First-principles data

Si(110):H (1 H per top Si), etch step (*Si)(*SiH)2SiH + H2O(g) → (*Si)(*SiH)SiH(OH) + *SiH2 (H2O breaking the Si-Si chain bond), periodic slab with a lateral area of 1.25 nm² by HSE06-D3(BJ)//r2SCAN+rVV10 (remark: not checked against measurements) -> adsorption energy E_ads before reaction (negative = exothermic) -0.12 eV, E(product) − E(separated reactants) 0.31 eV